DFT results

We ran r2SCAN+rVV10 on the reaction O-Si(SiCl3)Cl2* + H2O → O-Si(SiCl3)Cl(OH)* + HCl (co-reactant's ligand exchange; following O-H* + Si2Cl6 → O-Si(SiCl3)Cl2* + HCl; the grafted Si is bonded to one O of the surface; SiCl3 = trichlorosilyl) on amorphous SiO2 with 4.1 OH per nm² (1.45 nm² cell) (remark: this method missed its lab check on barriers; a higher saddle may lie on the way; one patch of a glass that a learned potential made) and found that its activation energy from the adsorbed state is 0.56 eV, its transition-state energy relative to the separated reactants is 0.01 eV and its reverse activation energy from the adsorbed products is 0.57 eV.

We ran HSE06-D3(BJ)//r2SCAN+rVV10 on the reaction SiHCl3(g) → SiCl3* + H* (dissociative adsorption) at the two atoms of one dimer (bare Si and bare Si) on otherwise chlorine-covered, 2×1-reconstructed (001) surface of silicon (2.36 nm² cell) (remark: r2SCAN+rVV10 missed its lab check on barriers) and found that its activation energy from the adsorbed state is 0.69 eV, its transition-state energy relative to the separated reactants is -0.08 eV, its backward energy barrier is 2.29 eV and its largest energy rise from any state to any later state along the reaction coordinate is 0.69 eV.